Simulation summary

anti-K2NiF4-type Ca₄Bi₂O | G₀W₀@r²SCAN, before the exciton | computed G0W0 band gap without excitonic effects 1.98 eV
triclinic Ga₂GeO₅ (space group P1̄) | G₀W₀@r²SCAN, before the exciton | computed G0W0 band gap without excitonic effects 5.38 eV
tetragonal Ca₄CdO₅ (space group I4/m) | G₀W₀@r²SCAN, before the exciton | computed G0W0 band gap without excitonic effects 4.67 eV
monoclinic YAlSe₃ (space group P2₁/c) | G₀W₀@r²SCAN, before the exciton | computed G0W0 band gap without excitonic effects 3.26 eV
Si2ON2 (space group Cmc21) | G₀W₀@r²SCAN, before the exciton | computed G0W0 band gap without excitonic effects 7.63 eV
SnGeO4 (space group Cmmm) | G₀W₀@r²SCAN, before the exciton | computed G0W0 band gap without excitonic effects 3.45 eV
tetragonal HfGeO₄ (space group I4₁/a) | G₀W₀@r²SCAN, before the exciton | computed G0W0 band gap without excitonic effects 6.91 eV
orthorhombic MgZr₂O₅ (space group Cmcm) | G₀W₀@r²SCAN, before the exciton | computed G0W0 band gap without excitonic effects 6.89 eV
tetradymite-type Sb₂Te₂Se (space group R3̄m) | G₀W₀@r²SCAN, before the exciton | computed G0W0 band gap without excitonic effects 0.38 eV
monoclinic Tl₂TeO₃ (space group P2₁/c) | G₀W₀@r²SCAN, before the exciton | computed G0W0 band gap without excitonic effects 3.67 eV
hexagonal BaSn₃O₄ (space group P6̄2c) | G₀W₀@r²SCAN, before the exciton | computed G0W0 band gap without excitonic effects 3.05 eV
cubic GeSi₇ (space group P4̄3m) | G₀W₀@r²SCAN, before the exciton | computed G0W0 band gap without excitonic effects 1.10 eV